Calculated properties

When an In atom (bonded to 5 O; to 6 O without the defect; 2.98 Å from the defect) at an O vacancy holding one H (charge +1; as H on metal; the missing O was bonded to 1 In, 1 Ga and 2 Zn; nearest metals Zn at 1.7 Å, Zn at 1.8 Å, Ga at 2.1 Å, In at 3.0 Å and Zn at 3.2 Å) in amorphous InGaZnO4 cooled from the melt at 3 K/ps is calculated with LAK on r2SCAN geometries (remark: such values missed their lab check, which had only other elements; a learned potential made the glass; includes a lasting rearrangement of the glass), the indium-115 quadrupolar coupling C_Q is -303 MHz.